Simulation summary

At the PBEsol level, the (0 0 1) facet of WPt12 intermetallic (space group Im-3) (11.1-Å-thick slab) shows a surface energy σ of 2.11 J m⁻².
According to r2SCAN, Y3Co3In intermetallic (space group Cmcm) has a N(E) within ~0.4 eV of EF of 0.846 states/eV per atom, an electron spin polarization in an energy window around EF of -26.94 % and a maximum site-projected spin moment of 1.325 μ_B.
At the r²SCAN+D3(BJ) level, the (010) surface of Zr5In (space group Cmmm) (13.6 Å film) shows a work function Φ of 3.84 eV.
At the PBEsol level, the neutral Mo self-interstitial in K2Mo3As3 (potassium molybdenum arsenide) (space group P-6m2) (32 atoms per supercell) shows a N(E) within ~0.4 eV of EF of 0.482 states/eV per atom.
According to WC, the (10-10) facet of Mg6Rh2Pd intermetallic (space group P-3m1) (7.8-Å-thick slab) has a N(E) within ~0.2 eV of EF of 0.421 states/eV per atom.
At the r²SCAN-L level, a neutral vacant Ge site in Mg2Rh3Ge2 (magnesium rhodium germanide) (space group R-3m) (28 atoms per supercell) shows a N(E) within ~0.4 eV of EF of 0.454 states/eV per atom.
According to MS0, PdAu3In3Sn3 intermetallic (space group P3m1) (remark: doubtful) has a N(E) within ~0.4 eV of EF of 0.309 states/eV per atom.
At the HSE06+D3(BJ) level, a nanosheet of PtTa2S4Se2 (space group C2/m) (1-layer slab) (remark: doubtful: it includes the strain energy of another functional's geometry) shows a formation energy of -0.83 eV/atom.